DFT results

cubic CdSe(100) covered by Rh₂P(100) | r2SCAN+rVV10 with HSE06 band edges (remark: this method failed a lab check: a barrier's change between two metals on one substrate) | n-type Schottky barrier height: -0.334 eV | p-type Schottky barrier height: 1.72 eV